First-principles data

compound; symmetry; case; expt.; method; remark; result
scandium cobalt gallium germanide (Sc3CoGa3Ge2); P31m; -; -; hybrid DFT (HSE06); -; density of states within about 0.4 eV of the Fermi level 0.215 states/eV per atom
SnSi5CGe5; Pmm2; point defect V_{Sn}⁰, supercell of 48 atoms; -; r2SCAN+SOC; -; density of states within about 0.4 eV of the Fermi level 0.100 states/eV per atom
D019 MoCo3; P6_3/mmc; point defect Au_{Mo}, 1-in-6 replacement; -; DFT (r2SCAN); -; substitution energy 1.40 eV
V-Ir compound V9Ir; C2/m; -; -; vdW-DF2; -; density of states within about 0.2 eV of the Fermi level 1.154 states/eV per atom
ScGa3Al3N7; R3m; -; -; r2SCAN+D3(BJ); -; static dielectric constant 31.0
alpha-PbO2-type germanium dioxide; -; point defect P_{O}, 1-in-16 replacement; -; PBEsol+D3(BJ); doubtful: it includes the strain energy of another functional's geometry; substitution energy 6.06 eV
YRuZn2; I4/mmm; (100) surface, 8.0 Å film; -; OFR2; -; work function 3.59 eV
indium sulfide (In3S4); C2/m; -; -; rev-vdW-DF2; -; density of states within about 0.4 eV of the Fermi level 0.185 states/eV per atom
KNa4I5; I4/mmm; -; -; DFT (r2SCAN); -; volume 36.0 Å³ per atom
CaAlSiH; P3m1; (11-20) surface, 10.3 Å thick film; -; DFT-PBEsol; -; theoretical smallest direct gap 0.778 eV
EuLaI4; C2/c; Cl substituting for I (site 2 of 2), 1 in 16; -; hybrid DFT (HSE06); doubtful: it includes the strain energy of another functional's geometry; substitution energy -0.83 eV
indium gallium telluride (InGa2Te3); Cm; -; -; PBEsol+D3; -; hole mass (harmonic mean over directions) 0.274 m_e
ZrTi2N3; I4/mmm; neutral Zr vacancy, 30-atom cell, from the pure elements; -; SevenNet-l3i5 (machine-learned potential); -; formation energy 3.06 eV
Sc-Zn-Al compound Sc3Zn4Al2; C2/m; -; -; HSE03; -; theoretical band gap 0.00 eV
Ni5Cu; P4/mmm; (110) surface, 6.9 Å film; -; DFT (r2SCAN); -; net magnetic moment 0.63 μB per atom
BiTeO4; C2; Ge substituting for Bi (site 3 of 3), 1 in 4; -; rMS-RPBEl; -; "net spin moment of the cell 0.999 μB; largest spin moment on one atom 0.190 μB"
scandium(III) selenide; C2/c; point defect V_{Se}⁰ (site 2 of 2), supercell of 30 atoms; undoped Sc2Se3 (Fddd): band gap = 2.13 eV; DFT (r2SCAN); doubtful: the moment doesn't fit the electron count, so bands are partly filled on this k-mesh; "theoretical widest gap near the Fermi level 0.798 eV; theoretical gap between filled and empty levels 0.000 eV"
scandium titanium tin oxide (Sc2Ti2Sn2O); I4/mmm; point defect V_{O}⁰, supercell of 35 atoms; -; DFT (r2SCAN); -; density of states within about 0.4 eV of the Fermi level 0.882 states/eV per atom
Mg-Mn-Au compound MgMnAu2; Fm-3m; (110) surface, 9.0 Å thick film; -; DFT (r2SCAN); -; net magnetic moment 1.13 μB per atom
calcium bismuth oxide (CaBi2O4); C2/m; point defect Zr_{Bi}, 1-in-8 replacement; -; DFT-PBEsol; -; substitution energy -4.35 eV
Ca3MgAg2Tl6Al3; F222; -; -; DFT (LDA); -; density of states within about 0.4 eV of the Fermi level 0.345 states/eV per atom
Li6CuB4O10; P1; point defect V_{O}⁰ (site 8 of 10), supercell of 42 atoms; -; r2SCAN0; -; "theoretical gap between filled and empty levels 4.911 eV; net spin moment of the cell 2 μB; largest spin moment on one atom 0.756 μB"
ordered Mg0.25Cd0.25Zn0.5Te; R3m; point defect V_{Te}⁰ (next to 3 Mg and 1 Zn), 32 atoms per supercell, pure elements as reference; -; hybrid DFT (HSE06); doubtful: it includes the strain energy of another functional's geometry; formation energy 3.74 eV
Pd-Au-Sn compound PdAuSn4; P4/mmm; point defect Cd_{Sn}, 25% Cd substitution; -; AM05; -; density of states within about 0.4 eV of the Fermi level 0.372 states/eV per atom